DFT results

According to PW6B95-D3(BJ)//ωB97X-D3(BJ), the gas-phase protolysis SiBr4 + CH3OH → SiBr3OCH3 + HBr has an enthalpy of reaction at 298 K of -31.7 kJ/mol.
According to r²SCAN+rVV10//PBE0-D3(BJ), the gas-phase reaction Zn(C2H5)I → ZnHI + C2H4 (remark: not checked against measurements) has a reaction enthalpy at 298 K of 115.9 kJ/mol.
According to ωB97M-V//ωB97X-D3(BJ) (ωB97X-V for some structures), the gas-phase reaction RuO4 + HOSiH2OSiH2OH → RuO3(OSiH2OSiH2OH)(OH) (second reactant: a molecular model of a pair of neighbouring silanols; surface modeled: silica) (remark: not checked against measurements; the new group bends back onto the metal, which a surface may not allow; a species has a lower, rearranged form) has an enthalpy of reaction at 298 K of 86.3 kJ/mol, a reaction Gibbs free energy (T = 100 °C, p = 1 bar) of 153.8 kJ/mol, a reaction Gibbs free energy (T = 200 °C, p = 1 bar) of 172.0 kJ/mol, a reaction Gibbs free energy (T = 300 °C, p = 1 bar) of 189.9 kJ/mol and a reaction Gibbs free energy (T = 400 °C, p = 1 bar) of 207.7 kJ/mol.
At the ωB97M-V//ωB97X-D3(BJ) level, the gas-phase oxidative addition Rh(C2H4)Cp + H2O → RhH(C2H4)Cp(OH) (remark: this method missed its lab check on transition metals' reaction enthalpies) shows an enthalpy of reaction at 298 K of -15.9 kJ/mol, a reaction Gibbs free energy (T = 100 °C, p = 1 bar) of 40.2 kJ/mol, a reaction Gibbs free energy (T = 200 °C, p = 1 bar) of 55.2 kJ/mol, a reaction Gibbs free energy (T = 300 °C, p = 1 bar) of 70.1 kJ/mol and a reaction Gibbs free energy (T = 400 °C, p = 1 bar) of 84.8 kJ/mol.